DFT results

At the LAK on r²SCAN geometries level, an O atom (bonded to 1 Ga and 2 Zn; 3.33 Å from the defect) at an O vacancy holding one H (charge -1; as H on metal; the missing O was bonded to 2 Ga and 1 Zn; nearest metals Ga at 1.4 Å, Ga at 2.0 Å, Zn at 2.0 Å, Ga at 3.3 Å and Ga at 3.5 Å) in amorphous Ga-Zn oxide (Ga:Zn = 1:1) (remark: such values missed their lab check; a learned potential made the glass; metals trap two of the electrons; includes a lasting rearrangement of the glass) shows a ¹⁷O QCC (C_Q) of 4.93 MHz.
At the DFT (r2SCAN) level, an O atom (bonded to 2 Ga and 1 Zn; 3.05 Å from the defect) at interstitial H (charge -1; as a hydroxyl; nearest metals Zn at 2.3 Å, Ga at 2.3 Å, In at 2.5 Å, Ga at 2.8 Å and Ga at 3.0 Å) in a-In–Ga–Zn–O with cation ratio In:Ga:Zn = 1:4:1 (remark: such values missed their lab check; a learned potential made the glass; metals trap two of the electrons, and in HSE06 such forms are almost never as stable as charge +1) shows a ¹⁷O QCC (C_Q) of 4.69 MHz and a quadrupolar asymmetry parameter η_Q of 0.27.